Computed values

PBE gives tetragonal W2O5F in #123 a modulus of elasticity in shear of 105 GPa and a Young's modulus E of 267 GPa.
r2SCAN predicts that tetragonal MnIr4Zn2Sn in #123 has a modulus of elasticity in shear of 93 GPa and a Young's modulus E of 245 GPa.
r2SCAN gives Zr2WNiSi2 in P-62m a modulus of elasticity in shear of 89 GPa and a Young's modulus E of 228 GPa.
r2SCAN predicts that PtGeTe in P213 has a modulus of elasticity in shear of 74 GPa and a Young's modulus E of 185 GPa.
r2SCAN gives tetragonal yttrium oxyiodide (YOI) in #129 a modulus of elasticity in shear of 19 GPa and a Young's modulus E of 47 GPa.
r2SCAN gives Ta2Re2Ga in R-3m a modulus of elasticity in shear of 112 GPa and a Young's modulus E of 291 GPa.
r2SCAN gives full-Heusler LiPd2Ge a modulus of elasticity in shear of 34 GPa and a Young's modulus E of 93 GPa.
r2SCAN gives CrTcAl2 in Fm-3m a modulus of elasticity in shear of 80 GPa and a Young's modulus E of 205 GPa.
r2SCAN+rVV10 gives CuAu-ordered silver indium selenide a modulus of elasticity in shear of 12 GPa and a Young's modulus E of 34 GPa.
r2SCAN predicts that hexagonal BaInGa in #194 has a modulus of elasticity in shear of 25 GPa and a Young's modulus E of 61 GPa.
r2SCAN gives tetragonal TiCuSi2 in #129 a modulus of elasticity in shear of 99 GPa and a Young's modulus E of 241 GPa.
r2SCAN gives half-Heusler ScAuSn a modulus of elasticity in shear of 51 GPa and a Young's modulus E of 131 GPa.